{"compound": "β-molybdenum disilicide", "space_group": "P6₂22, No. 180", "system": "+3.6% biaxial strain in the (0001) plane", "method": "PET-OMAD-S (machine-learned potential)", "lowest q = 0 optical phonon frequency ν_opt (minus sign if imaginary) [cm-1]": 175.1}